Simulation summary

crystal  symmetry  theory  compression modulus [GPa]
Zr2TiNi4As4  Pm  DFT-r2SCAN  145